Calculated properties

* gaseous InS, name: indium monosulfide: binary-encounter-Bethe (BEB) theory on Hartree-Fock orbitals with an ωB97M-V threshold (remark: this method missed its lab check) maximum total electron ionization cross section σ_max 8.79 Å²
* gaseous ZrCl(OH), name: chloro(hydroxo)zirconium: binary-encounter-Bethe (BEB) theory on G0W0 levels//ωB97X-D3(BJ) (remark: not checked against measurements; a ground state's spin is unsure) maximum total electron ionization cross section σ_max 11.4 Å², energy of the electron-impact ionisation cross-section maximum 67 eV
* gaseous CCl2Br2, name: dibromodichloromethane: binary-encounter-Bethe (BEB) theory on G0W0 levels//ωB97X-D3(BJ) (remark: this method missed its lab check) maximum total electron ionization cross section σ_max 16.8 Å²
* gaseous GeMe2(vinyl), name: dimethyl(vinyl)germanium: binary-encounter-Bethe (BEB) theory on Hartree-Fock orbitals with an ωB97M-V threshold (remark: this method missed its lab check) maximum total electron ionization cross section σ_max 14.5 Å²